DFT results

CuC2N2S2 [P-1], two-dimensional (2D) nanosheet, 2 layers | DFT-HSE06 (remark: not the ground state) | maximum spin magnetic moment on a single atom: 0.624 μB
ScBiAl2O6 [P42/mcm] | DFT (LDA) (remark: doubtful: it includes the strain energy of another functional's geometry) | E_f: -2.81 eV per atom